{"formula": "Si(100)-(2×1), with one F on each dimer atom", "case": "one impact of a neutral 15 eV Ar atom, incident along the normal, aimed at a point 0.1 Å from the highest atom, which is F, on a line that passes 0.11 Å from F 1.5 Å above the top and 0.60 Å from Si at the top, slab at 0 K, depths below the host's highest atom, negative above it", "xc": "r2SCAN molecular dynamics", "remark": "the total energy wasn't well conserved; one trajectory, not a mean", "gain in potential energy (at 1.3 fs) [eV]": -0.01, "gain in potential energy (at 8.9 fs) [eV]": 0.13, "gain in potential energy (at 16.7 fs) [eV]": 1.84, "gain in potential energy (at 23.9 fs) [eV]": 6.58, "gain in potential energy (at 28.5 fs) [eV]": 7.35, "gain in potential energy (at 70 fs) [eV]": 8.58}